We ran r²SCAN+D3(BJ) on trigonal In3GaTeSeS2 (P3m1, trigonal) (m/n superlattice, m = 2, n = 2) and found that its volume per atom is 28 Å³/atom. We ran PBE on RhPt (P4/mmm) (1 + 1 superlattice) and found that its theoretical density is 16.70 g/cc, its mean distance to the closest neighbouring atom is 2.756 Å, its lattice constant a is 2.759 Å, its unit-cell parameter c is 3.893 Å, its average distance from Pt to its 12 nearest neighbors is 2.757 Å and its average distance from Rh to its 12 nearest neighbors is 2.757 Å. When Ga3PAs2 (I-4m2) is calculated with PBE, the formation enthalpy is -0.4 eV/atom. We ran PET-OMat-S (machine-learned potential) on MnFeCo2Ni2 (P4mm) (1 + 1 superlattice) and found that its volume per atom is 11 Å³/atom. When trigonal IrPt2Cu3 (P3m1, trigonal) is calculated with PBE, the volume per atom is 14 Å³/atom. We ran PBE+SOC on a nanosheet of MoSeTe (bilayer, 180° twist, Te on top of Se) (remark: doubtful) and found that its valence band maximum below the vacuum level is 5.4 eV. We ran r2SCAN on Mg2CdZnSe2S2 (Cm) (4 + 4 superlattice) and found that its harmonic average of the effective mass of holes over crystal directions is 0.634 m₀. When trigonal EuSrAgAuAs2 (P3m1, trigonal) (m/n superlattice, m = 1, n = 1) is calculated with PET-OMat-S (machine-learned potential), the Debye temperature from elastic constants is 218.1 K. We ran LDA on a sheet of BiSbTe3 (two layers, turned 180°, Te over a deeper Te) and found that its E_vac − E_CBM is 4.6 eV. We ran PBE on HfZrNbNiSi4 (P1) (2 + 2 superlattice) and found that its formation enthalpy is -0.6 eV/atom. We ran EAM (force field) on FeCoNi (Pmm2) (1 + 1 superlattice) and found that its volume per atom is 11 Å³/atom. We ran PBEsol+D3(BJ) on a nanosheet of SnZnTe2 (remark: doubtful: it includes the strain energy of another functional's geometry) and found that its formation enthalpy is 0.0 eV/atom. We ran MACE-MPA-0 (machine-learned potential) on tetragonal Al3PAs2 (I-4m2, tetragonal) and found that its volume per atom is 22 Å³/atom. We ran r2SCAN on hexagonal MoVS4 (P-6m2, hexagonal) and found that its net magnetic moment μ is 0.2 μ_B/atom. When a nanosheet of WSTe (2L, θ = 180°, S-over-hollow registry) is calculated with PBE+D3(BJ), the calculated bandgap is 0.2 eV. We ran r²SCAN+rVV10 on a nanosheet of FeBr2 (untwisted bilayer, Br over a subsurface Br site of the other layer) and found that its net magnetic moment μ is 1.3 μ_B/atom.